Simulation summary

C3 P1 Ta4 (space group P63/mmc)
functional: r2SCAN+rVV10
heat of formation: -0.78 eV atom⁻¹

Ag2 K1 S4 Sb1 (space group I-42m), gap: HSE06, wavelength: 193, period: 100, width: 30, height: 150
functional: r2SCAN with the gap of HSE06, with independent particles
Re(ñ) of the film at 193 nm: 1.96
extinction coefficient κ of the film at a wavelength of 193 nm: 1.42